Simulation summary

With SCAN, we obtain for HfInSe (P4/nmm) a density of states within about 0.2 eV of the Fermi level of 0.376 states/eV per atom.
Calculations on Ni$_{2}$PtAl$_{3}$ (Cmmm) (on the lattice of Ni2CuAl3) with r²SCAN+rVV10 yield a density of states within about 0.2 eV of the Fermi level of 0.344 states/eV per atom.
With MS-PBEl, we obtain for Hf2RuCu (Fm-3m) (-0.8% uniaxial strain along [110]) a density of states within about 0.2 eV of the Fermi level of 0.685 states/eV per atom and a mean Fermi velocity of 3.770 10⁵ m/s.
With DFT (PBEsol), we obtain for Nb$_{8}$Sn (Fmmm) a density of states within about 0.2 eV of the Fermi level of 1.039 states/eV per atom, a shear modulus (Hill average) of 54.48 GPa, a Young's modulus (Hill average) of 148.3 GPa, a Poisson's ratio (Hill average) of 0.361, a longitudinal speed of sound in a polycrystal of 5.306 km/s and a transverse speed of sound in a polycrystal of 2.475 km/s.
With BLYP, we obtain for CaRuPb2O6 (R-3) a density of states within about 0.2 eV of the Fermi level of 0.346 states/eV per atom, a spin polarisation near the Fermi level of 45.39 % and a largest spin moment on one atom of 1.273 μB.
Calculations on MgLu$_{3}$N (Pm$\bar{3}$m) with DFT-LDA yield a density of states within about 0.2 eV of the Fermi level of 1.050 states/eV per atom, a shear modulus (Hill average) of 58.55 GPa, a Young's modulus (Hill average) of 145.1 GPa, an elastic constant C11 of 161.0 GPa, an elastic constant C12 of 58.47 GPa and an elastic constant C44 of 63.99 GPa.
Calculations on ordered Zr$_{0.5}$Ti$_{0.5}$Se$_{2}$ (P2/m) (-1% uniaxial strain along [010]) with DFT-LDA yield a density of states within about 0.2 eV of the Fermi level of 0.239 states/eV per atom.
Calculations on ZrAlGa$_{2}$ (P4/mmm) (on the lattice of ZrZnGa2) with PBEsol+SOC yield a density of states within about 0.2 eV of the Fermi level of 0.443 states/eV per atom and a mean Fermi velocity of 7.137 10⁵ m/s.
Calculations on Zr4GaGeC2 (P-6m2) (on the lattice of Zr4GaSnC2) with r2SCAN meta-GGA yield a density of states within about 0.2 eV of the Fermi level of 0.352 states/eV per atom.
Calculations on CaCuGe (P$\bar{6}$m2) with DFT (PBEsol) (remark: doubtful) yield a density of states within about 0.2 eV of the Fermi level of 0.369 states/eV per atom and a mean Fermi velocity of 6.137 10⁵ m/s.
Calculations on LaSc$_{2}$Ga$_{3}$ (P4/mmm) (-1.6% biaxial strain in the (001) plane) with HISS yield a density of states within about 0.2 eV of the Fermi level of 0.346 states/eV per atom, an energy relative to the unstrained cell of 4.012 meV/atom and a mean in-plane stress, positive in tension of -1.908 GPa.
With HSEsol, we obtain for B20 nickel monosilicide (P2$_{1}$3) (-2.4% uniaxial strain along [111]) a density of states within about 0.2 eV of the Fermi level of 0.226 states/eV per atom, an energy relative to the unstrained cell of 4.611 meV/atom and a uniaxial stress, positive in tension of -4.806 GPa.
With DFT-LDA, we obtain for AlTi (Cmme) a density of states within about 0.2 eV of the Fermi level of 0.890 states/eV per atom and a mean Fermi velocity of 2.722 10⁵ m/s.
With r2SCAN meta-GGA, we obtain for Nb$_{5}$VMo$_{2}$ (C2) (-1.5% uniaxial strain along [100]) a density of states within about 0.2 eV of the Fermi level of 0.971 states/eV per atom, an energy relative to the unstrained cell of 0.443 meV/atom and a uniaxial stress, positive in tension of -1.118 GPa.
With r2SCAN meta-GGA, we obtain for ordered Hf$_{0.5}$Ti$_{0.5}$Al (P4/mmm) (+4.5% shear strain between [001] and [110]) a density of states within about 0.2 eV of the Fermi level of 0.722 states/eV per atom, a mean Fermi velocity of 4.527 10⁵ m/s, an energy relative to the unstrained cell of 12.80 meV/atom and a shear stress of 5.226 GPa.
Calculations on HfAuAl (P6$_{3}$/mmc) with SCAN yield a density of states within about 0.2 eV of the Fermi level of 0.597 states/eV per atom.
Calculations on BaIr (P63/mmc) with TM yield a density of states within about 0.2 eV of the Fermi level of 0.467 states/eV per atom and a mean Fermi velocity of 6.525 10⁵ m/s.
Calculations on HfNi6Al (P-6m2) (on the lattice of HfNi6Sn) with HSE06 hybrid DFT yield a density of states within about 0.2 eV of the Fermi level of 0.265 states/eV per atom.
Calculations on FeRuRhGe (F$\bar{4}$3m) with LDA (VWN) yield a density of states within about 0.2 eV of the Fermi level of 0.870 states/eV per atom, a mean Fermi velocity of 2.019 10⁵ m/s, a spin polarisation near the Fermi level of -65.94 % and a largest spin moment on one atom of 2.943 μB.
With GFN1-xTB (tight binding), we obtain for ordered Si$_{1.5}$Ge$_{0.5}$C (I$\bar{4}$m2) (+1.5% biaxial strain in the (100) plane) a density of states within about 0.2 eV of the Fermi level of 0.097 states/eV per atom.
Calculations on Al4GaN4As (Imm2) with HSE06 hybrid DFT yield a density of states within about 0.2 eV of the Fermi level of 0.085 states/eV per atom.
With AM05, we obtain for LaYCo (Immm) (at 8 GPa) (remark: doubtful: the average over energy may be far from the value at the Fermi level itself, and can even change the other way) a density of states within about 0.2 eV of the Fermi level of 0.908 states/eV per atom.
With DFT-LDA, we obtain for Lu3Al (Pm-3m) a density of states within about 0.2 eV of the Fermi level of 0.888 states/eV per atom and a mean Fermi velocity of 3.852 10⁵ m/s.
Calculations on Ag$_{3}$AsSe$_{4}$ (P$\bar{4}$3m) (-2.4% biaxial strain in the (111) plane) with r2SCAN meta-GGA yield a density of states within about 0.2 eV of the Fermi level of 0.357 states/eV per atom, an energy relative to the unstrained cell of 6.031 meV/atom and a mean in-plane stress, positive in tension of -1.493 GPa.
With DFT (PBEsol), we obtain for rutile-type tantalum dioxide a density of states within about 0.2 eV of the Fermi level of 0.407 states/eV per atom.
Calculations on ScNiZn$_{4}$ (P$\bar{6}$m2) with AM05 yield a density of states within about 0.2 eV of the Fermi level of 0.513 states/eV per atom.
Calculations on WC-type zirconium monotelluride (+2.4% biaxial strain in the (10-10) plane, other dimensions held) with DFT (PBEsol) yield a density of states within about 0.2 eV of the Fermi level of 0.148 states/eV per atom, an energy relative to the unstrained cell of 20.75 meV/atom, a mean in-plane stress, positive in tension of 5.649 GPa and a mean Fermi velocity of 2.551 10⁵ m/s.
With rSCAN, we obtain for W$_{2}$RuAl (Cmmm) a density of states within about 0.2 eV of the Fermi level of 0.775 states/eV per atom.
Calculations on LaAg$_{2}$SnGe (I4mm) with r²SCAN+SOC yield a density of states within about 0.2 eV of the Fermi level of 0.236 states/eV per atom.
Calculations on NbCoMo$_{4}$ (Cmm2) (on the lattice of NbWMo4) with DFT (PBEsol) yield a density of states within about 0.2 eV of the Fermi level of 0.976 states/eV per atom, a spin polarisation near the Fermi level of -23.95 % and a largest spin moment on one atom of 0.823 μB.
With HSE06 hybrid DFT, we obtain for TiPt$_{3}$ (I4/mmm) (on the lattice of TiAl3) a density of states within about 0.2 eV of the Fermi level of 0.383 states/eV per atom and a mean Fermi velocity of 5.600 10⁵ m/s.
With r²SCAN+rVV10, we obtain for TeOBr$_{2}$I$_{2}$ (C2/m) (on the lattice of WOBr2I2) a density of states within about 0.2 eV of the Fermi level of 0.650 states/eV per atom.